Calculated properties

[DFT (PBE)] cesium scandium tungsten oxide (CsScW2O8) (P-3m1): max. Γ phonon freq. (computed cell) = 981.1 cm⁻¹
[DFT-LDA] ruthenium iridium oxide (Ru3IrO8) (Pmmm), N replacing O (NO) (site 2 of 4), N doping level: 12.5%: density of states within about 0.4 eV of the Fermi energy = 0.616 states/eV per atom